{"formula": "BeZn3Se4", "sg": "R3m, #160", "case": "antimony on the selenium site (site 4 of 4), substituted fraction x = 1/16", "xc": "HSE06", "calculated energy of the lowest unoccupied state relative to the highest occupied state [eV]": 0.000}
{"formula": "HfMoN", "sg": "P4/nmm, #129", "xc": "BEEF-vdW", "electronic DOS in a window of about ±0.4 eV centered on the Fermi energy [states/eV per atom]": 0.409}
{"formula": "Sc5Ag4Al", "sg": "P4/mmm, #123", "case": "neutral aluminum-site vacancy, 40-atom simulation cell", "xc": "r2SCAN+D3(BJ)", "electronic DOS in a window of about ±0.4 eV centered on the Fermi energy [states/eV per atom]": 0.827}
{"formula": "Ca2BiAs", "sg": "P4/mmm", "case": "(110) surface, 12.5 Å film", "xc": "HSEsol", "calculated band gap [eV]": 0.00}